First-principles data

r²SCAN predicts that NaZn4As3 (R-3m) has a formation energy per atom of -0.36 eV/atom. r2SCAN+U gives LiMnO(AsO4) (P-1) an average second-order on-site IFC of Li atoms of 45 N/m, an average second-order on-site IFC of Mn atoms of 449 N/m, an average second-order on-site IFC of As atoms of 731 N/m and an average second-order on-site IFC of O atoms of 270 N/m. r2SCAN + SOC predicts that n-type conduction in barium platinum arsenide BaPtAs (P2<sub>1</sub>3) (remark: The undoped crystal's own electrons and holes change the coefficient by 10 μV/K or more up to 10²¹ per cm³ at 300 K, up to 10²¹ at 600 K and up to 10²¹ at 900 K, and the second set's often at heavier doping and lower temperature too. Those values, of which some even have their sign reversed, hang on the overlap, and on giving electrons and holes the same relaxation time. r2SCAN can close a real gap. HSE06 gives these bands no gap) has a peak relaxation-time-normalized power factor at 300 K of 3.3 ×10¹⁰ W/(m K² s), a peak relaxation-time-normalized power factor at 600 K of 5.2 ×10¹⁰ W/(m K² s) and a peak relaxation-time-normalized power factor at 900 K of 5.5 ×10¹⁰ W/(m K² s). r²SCAN gives the lanthanum tin sulfide La<sub>2</sub>SnS<sub>5</sub> (Pbam) (at 300 K) a cubic force at classical thermal amplitudes (% of harmonic) of 17, a four-phonon share of heat-carrying phonon scattering in per cent of 9 and an off-diagonal contribution to lattice thermal conductivity in percent of 9. HSE06 + SOC predicts that valence-band holes in monoclinic gallium telluride (C2/m) has a peak relaxation-time-normalized power factor at 300 K of 6.3 ×10¹⁰ W/(m K² s), a peak relaxation-time-normalized power factor at 600 K of 13 ×10¹⁰ W/(m K² s) and a peak relaxation-time-normalized power factor at 900 K of 20 ×10¹⁰ W/(m K² s). r2SCAN+U predicts that Li<sub>2</sub>Ni<sub>3</sub>AsO<sub>8</sub> (R-3) (at 300 K) has a cubic force at classical thermal amplitudes (% of harmonic) of 14, a four-phonon share of heat-carrying phonon scattering in per cent of 2 and an off-diagonal contribution to lattice thermal conductivity in percent of 2. r²SCAN gives AgCrSnSe4 (Imma) (at 600 K) a grain-interior phonon thermal conductivity parallel to a at 100 nm grain size of 1.0 W m⁻¹ K⁻¹, a lattice thermal conductivity along the b axis within a single 100 nm grain of 1.1 W m⁻¹ K⁻¹ and an intragrain lattice thermal conductivity along c for a grain size of 100 nm of 0.95 W m⁻¹ K⁻¹. r2SCAN+U gives the silver magnesium nickel fluoride AgMgNiF<sub>6</sub> (C2/c) (at 300 K) a grain-interior phonon thermal conductivity parallel to a at 100 nm grain size of 4.1 W m⁻¹ K⁻¹, a lattice thermal conductivity along the b axis within a single 100 nm grain of 3.2 W m⁻¹ K⁻¹ and an intragrain lattice thermal conductivity along c for a grain size of 100 nm of 2.5 W m⁻¹ K⁻¹. HSE06 + SOC gives holes in LuAl3C3 (P63/mmc) a Seebeck coefficient S at T = 900 K and doping concentration 1e+18 cm⁻³ of 159 uV/K, a Seebeck coefficient S at T = 900 K and doping concentration 1e+19 cm⁻³ of 349 uV/K, a Seebeck coefficient S at T = 900 K and doping concentration 1e+20 cm⁻³ of 178 uV/K and a Seebeck coefficient S at T = 900 K and doping concentration 1e+21 cm⁻³ of 80 uV/K. r²SCAN gives Al<sub>2</sub>SnO<sub>4</sub>F<sub>2</sub> (Pnma) a root-mean-square displacement of Al along one axis at 0 K of 0.043 Å, a root-mean-square displacement of Sn along one axis at 0 K of 0.031 Å, a root-mean-square displacement of O along one axis at 0 K of 0.052 Å and a root-mean-square displacement of F along one axis at 0 K of 0.059 Å. r2SCAN + SOC gives BiCuSCl<sub>2</sub> (Cmcm) (remark: The undoped crystal's own electrons and holes change the coefficient by 10 μV/K or more up to 10¹⁹ per cm³ at 600 K and up to 10²⁰ at 900 K, and the second set's often at heavier doping and lower temperature too. Those values, of which some even have their sign reversed, hang on the gap, and on giving electrons and holes the same relaxation time. r2SCAN usually makes a gap too narrow. HSE06 gives these bands a gap of 1.26 eV) a σ<sub>c</sub>/τ (undoped, 300 K) of 0.00066 ×10¹⁸ per Ω m s, a σ<sub>c</sub>/τ (undoped, 600 K) of 0.14 ×10¹⁸ per Ω m s and a σ<sub>c</sub>/τ (undoped, 900 K) of 0.96 ×10¹⁸ per Ω m s. r2SCAN+rVV10 gives the gold indium telluride AuInTe<sub>2</sub> (I-42m) (at 300 K) a grain-interior phonon thermal conductivity parallel to a at 100 nm grain size of 1.8 W m⁻¹ K⁻¹, a lattice thermal conductivity along the b axis within a single 100 nm grain of 1.8 W m⁻¹ K⁻¹ and an intragrain lattice thermal conductivity along c for a grain size of 100 nm of 0.41 W m⁻¹ K⁻¹.